rhombohedral Bi2InS4Tl in R-3m, 2 + 2 superlattice; mBEEF; enthalpy of formation -0.36 eV atom⁻¹
rhombohedral ordered Rb0.8K0.2H in R-3m; BEEF-vdW; enthalpy of formation -0.22 eV atom⁻¹
GeCd2Zn3O6 in R3; PBEsol; atomic volume 13.4 Å^3/atom
tetragonal B2Co2Hf in I4/mmm; PET-OMat-S (machine-learned potential); min. optical phonon freq. at Γ (imag. as negative) 166.7 cm-1
Mg2CdZnS4 in P-4m2; MACE-MPA-0 (machine-learned potential); Voigt–Reuss–Hill shear modulus 20.79 GPa; aggregate Young's modulus Y (VRH) 55.74 GPa; C11 94.72 GPa; C12 29.73 GPa; C13 50.07 GPa; C33 74.88 GPa
Cs2AsF5 in I4mm; G0W0+BSE; binding energy Eb of the lowest-energy direct exciton 2.216 eV; EX (lowest bright state) 5.423 eV; refractive index at 589 nm including excitonic effects 1.521
half-Heusler GePtTi in F-43m, at 3 GPa; HSE06; calculated lowest direct band-gap energy E_dir 2.611 eV
rhombohedral CdHg6Se5Te2 in R3m, on the lattice of MgHg6Se5Te2; r2SCAN; mean distance to the closest neighbouring atom 2.697 Å; ⟨d⟩ from the Cd site to its 4 NNs 2.746 Å
hexagonal CN4Nb2Ta3 in P-6m2; r²SCAN-L; electronic density of states near the Fermi level (within about 0.2 eV) 0.300 states/eV per atom
orthorhombic Al9NbTa2 in Fmmm; r²SCAN-L; atomic volume 15.6 Å^3/atom
tetragonal ordered Ta1.5Nb0.5W in P4/mmm; SG4; electronic density of states near the Fermi level (within about 0.2 eV) 0.937 states/eV per atom
trigonal Cr2MoN4V in P3m1, +1.6% biaxial strain in the (0001) plane; r2SCAN; electronic density of states near the Fermi level (within about 0.2 eV) 0.535 states/eV per atom; strain energy 9.589 meV atom⁻¹; mean in-plane stress (negative in compression) 10.79 GPa